Simulation summary

crystal  symmetry  system  theory  remark  result
zirconium niobium iron arsenide (ZrNbFe$_{2}$As$_{2}$)  Pmn2$_{1}$, orthorhombic  -  GGA-PBEsol  -  formation enthalpy -0.73 eV/atom
silver chloride (AgCl)  R3m, rhombohedral  Se replacing Cl (SeCl) (site 2 of 4), 1 in 16  DFT-LDA  doubtful: the moment doesn't fit the electron count, so bands are partly filled on this k-mesh  net μ$_{spin}$ per cell 0.776 Bohr magnetons; highest spin magnetic moment among all atomic sites 0.334 Bohr magnetons
Ta$_{3}$Nb$_{4}$Fe intermetallic  P4/mmm, tetragonal  -  GGA-PBEsol  -  unit-cell edge length a 3.214 angstrom; unit cell dimension c 12.91 angstrom
Mg$_{3}$In intermetallic  P6$_{3}$/mmc, hexagonal  neutral In on the Mg site (InMg), 24-atom cell, In-rich  GGA-PBEsol  -  energy of formation -0.14 eV